Calculated properties

## L12 PtNi3 (Pm-3m), +1.5% uniaxial strain along [110]
MEAM (force field) results
energy relative to the unstrained cell: 1.901 meV/atom
uniaxial stress, positive in tension: 3.309 GPa

## TiLa2GeO7 (Cmc21, #36), under +3% shear between [001] and [100]
DFT (PBEsol) results
energy relative to the unstrained cell: 4.243 meV/atom
shear stress: 3.698 GPa

## NbHf3O8 (P-4m2, #115), biaxially strained by -2.25% in the (001) plane
MS2 results
energy relative to the unstrained cell: 22.77 meV/atom
mean in-plane stress, positive in tension: -14.73 GPa

## IrTi2 (Fd-3m, #227), (111) biaxial strain, ε_∥ = +2.4%, ε_⊥ = 0
PET-OMAD-S (machine-learned potential) results
energy relative to the unstrained cell: 20.60 meV/atom
mean in-plane stress, positive in tension: 8.152 GPa

## Al3PtY4 (Pmm2, #25), biaxially strained by -1.5% in the (010) plane
MACE-MPA-0 (machine-learned potential) results
energy relative to the unstrained cell: 2.779 meV/atom
mean in-plane stress, positive in tension: -1.271 GPa

## ReSnNb2Se8 (Cm, #8), +2.25% axial strain along [010] at fixed cross-section
rev-vdW-DF2 results
energy relative to the unstrained cell: 3.771 meV/atom
uniaxial stress, positive in tension: 2.506 GPa

## C4H20Cl6Ir2O6 (P-1, #2), ε_[100] = +1.5%, uniaxial
rVV10 results
energy relative to the unstrained cell: 0.162 meV/atom
uniaxial stress, positive in tension: 0.321 GPa

## Al2Te3 (I41md), +3.6% uniaxial strain along [110]
SG4 results
energy relative to the unstrained cell: 1.853 meV/atom
uniaxial stress, positive in tension: 0.563 GPa

## Ni2CoFe5 (I4/mmm, #139), biaxially strained by +2% in the (001) plane
MEAM (force field) results
energy relative to the unstrained cell: 4.223 meV/atom
mean in-plane stress, positive in tension: 2.486 GPa

## Hg2Cd6S7Se (P3m1), -1% biaxial strain in the (11-20) plane
DFT (r2SCAN) results
energy relative to the unstrained cell: 1.353 meV/atom
mean in-plane stress, positive in tension: -0.721 GPa

## SnIn3Ag8 (R3m, #160), ε_[0001] = +3%, uniaxial
PET-OMat-S (machine-learned potential) results
energy relative to the unstrained cell: 4.180 meV/atom
uniaxial stress, positive in tension: 2.093 GPa

## ordered Cd0.2Zn0.8Se0.8Te0.2 (R3m, #160), biaxially strained by +2% in the (0001) plane
Stillinger-Weber (force field) results
energy relative to the unstrained cell: 8.453 meV/atom
mean in-plane stress, positive in tension: 2.647 GPa

## Ge6Se5Te (C2/m, #12), ε_[100] = -3%, uniaxial
DFT (PBEsol) results
energy relative to the unstrained cell: 5.021 meV/atom
uniaxial stress, positive in tension: -2.251 GPa

## ordered BiSbS0.5Te2.5 (P2/m, #10), biaxially strained by +1.5% in the (001) plane
rev-vdW-DF2 results
energy relative to the unstrained cell: 2.772 meV/atom
mean in-plane stress, positive in tension: 0.867 GPa

## SnCdAsSb (Cc, #9), ε_[001] = +1%, uniaxial
DFT (PBEsol) results
energy relative to the unstrained cell: 0.517 meV/atom
uniaxial stress, positive in tension: 0.575 GPa

## In2AuTi3 (P4/mmm, #123), biaxially strained by -3% in the (001) plane
DFT (r2SCAN) results
remark: doubtful
energy relative to the unstrained cell: 16.51 meV/atom

## Ta2SnO6 (C2/c), -2% uniaxial strain along [010]
DFT (r2SCAN) results
energy relative to the unstrained cell: 2.476 meV/atom
uniaxial stress, positive in tension: -2.992 GPa

## epsilon1-Cu3Ge (Pmmn), -1% uniaxial strain along [100]
PET-MAD-S 1.6 (machine-learned potential) results
energy relative to the unstrained cell: 0.553 meV/atom
uniaxial stress, positive in tension: -1.429 GPa

## tetragonal diplatinum silicide, (100) biaxial strain, ε_∥ = +3.6%, ε_⊥ = 0
PET-OMat-S (machine-learned potential) results
energy relative to the unstrained cell: 48.12 meV/atom
mean in-plane stress, positive in tension: 12.32 GPa

## Sn3Pb4S7 (Imm2, #44), ε_[100] = -3%, uniaxial
hybrid DFT (HSE06) results
energy relative to the unstrained cell: 6.429 meV/atom
uniaxial stress, positive in tension: -2.138 GPa

## Sn6Ni3CoY (Cm, #8), (001) biaxial strain, ε_∥ = -3%, ε_⊥ = 0
MACE-MPA-0 (machine-learned potential) results
energy relative to the unstrained cell: 25.23 meV/atom
mean in-plane stress, positive in tension: -7.616 GPa

## NbV7B8 (C2), +2% biaxial strain in the (001) plane
PET-MAD-S 1.6 (machine-learned potential) results
energy relative to the unstrained cell: 13.78 meV/atom
mean in-plane stress, positive in tension: 11.42 GPa

## bcc molybdenum, +2.4% axial strain along [001] at fixed cross-section
spline MEAM (force field) results
energy relative to the unstrained cell: 11.64 meV/atom
uniaxial stress, positive in tension: 9.609 GPa

## zinc blende Si0.5Ge0.5, ε_[001] = +2%, uniaxial
GFN1-xTB (tight binding) results
energy relative to the unstrained cell: 2.264 meV/atom
uniaxial stress, positive in tension: 1.586 GPa

## PdCs2S2 (Cmc21, #36), (100) biaxial strain, ε_∥ = -3.6%, ε_⊥ = 0
hybrid DFT (HSE06) results
remark: doubtful: two programs disagree under PBEsol
energy relative to the unstrained cell: 19.61 meV/atom

## Fe2USi2 (I4/mmm, #139), biaxially strained by +2.25% in the (001) plane
TM results
remark: doubtful
energy relative to the unstrained cell: 10.33 meV/atom
mean in-plane stress, positive in tension: 6.627 GPa

## Ag4Al3 (I4mm), -1.2% biaxial strain in the (001) plane
DFT (PBEsol) results
energy relative to the unstrained cell: 2.054 meV/atom
mean in-plane stress, positive in tension: -1.831 GPa

## O'3-sodium nickel oxide (C2/m, #12), biaxially strained by -1.5% in the (001) plane
MACE-MPA-0 (machine-learned potential) results
energy relative to the unstrained cell: 4.848 meV/atom
mean in-plane stress, positive in tension: -5.169 GPa

## Cd6S2SeTe3 (Cm, #8), biaxially strained by -2% in the (001) plane
PET-OMAD-S+D3(BJ) (machine-learned potential) results
energy relative to the unstrained cell: 3.714 meV/atom
mean in-plane stress, positive in tension: -1.036 GPa

## Cu2Ni5Ti (I4/mmm, #139), biaxially strained by +1.6% in the (001) plane
DFT (PBEsol) results
energy relative to the unstrained cell: 2.462 meV/atom
mean in-plane stress, positive in tension: 2.429 GPa

## Zn3Hg3Se4Te2 (P3m1, #156), ε_[0001] = -1.5%, uniaxial
DFT (PBEsol) results
energy relative to the unstrained cell: 1.453 meV/atom
uniaxial stress, positive in tension: -1.076 GPa

## Ba2HgSbBi (Cmc21, #36), biaxially strained by +1.5% in the (001) plane
DFT (PBEsol) results
energy relative to the unstrained cell: 2.619 meV/atom
mean in-plane stress, positive in tension: 0.770 GPa